Compound	Symmetry	System	Functional	Remark	Electron affinity χ [eV]
K2VBr6	C2/m	(001) surface, 5.9 Å film	DFT-HSE06	-	5.08
trigonal InGaSSe	P3m1	two-dimensional crystal, 4 layers	HSE06+D3	doubtful	4.35
CsAcTe2	R-3m	(11-20) surface, 4.8 Å film	DFT-HSE06	-	2.19
monoclinic K2HgTe2 (010)	C2/m	14.1 Å film	DFT-PBEsol	-	3.09
trigonal Sr2MgS3 (10-10)	P-3m1	10.5 Å film	DFT-HSE06	-	2.60
inverse trirutile Cr2TeO6 (001)	-	18.3 Å film	r²SCAN+rVV10	-	6.00
orthorhombic Cu2SiS3 (010)	Imm2	10.8 Å film	HISS	-	3.90
orthorhombic Cu2O3 (010)	Fdd2	5.9 Å film	LDA+U	-	6.98
AgCu2PSe4	I-42m	(100) surface, 14.3 Å film	MS0	-	4.27
trigonal InGaTe2	P-3m1	two-dimensional crystal, 2 layers	HSE06+D3	-	3.80
RbNaHg2Br6	R-3	(11-20) surface, 7.1 Å film	HSE12s+SOC	doubtful: the cells may differ in a second way, such as a distortion that only some of them made, so their differences needn't come from the stated change	3.67
monoclinic LaTiO3 (001)	C2/m	11.7 Å film	DFT-r2SCAN	-	2.53
SnPtO4	-	Ge substituting for Sn in a sheet, 25% Ge	DFT-PBEsol	-	5.24
monoclinic In5Cl3I2 (010)	C2/m	9.5 Å film	DFT-PBEsol	-	3.38
VPO5	-	neutral vanadium antisite on the P site in a sheet, 28-atom cell	DFT (LDA)	-	6.42
monoclinic WMoS2Se2	P2/m	two-dimensional crystal, 3 layers	HISS+SOC	doubtful	4.40